DFT results

r²SCAN predicts that one impact of a neutral 5 eV O atom on rearranged amorphous Si$_{3}$N$_{4}$ with NH$_{2}$ and NH groups (incident along the normal, on a line that passes 1.12 Å from N 4.2 Å below the top and 0.41 Å from Si 5.2 Å below the top, slab at 0 K, at the moment of the greatest force on the projectile) (remark: not checked against measurements; one trajectory, not a mean; a learned potential made the glass) has a potential energy (relative to the slab at rest and the projectile far away) of 0.88 eV.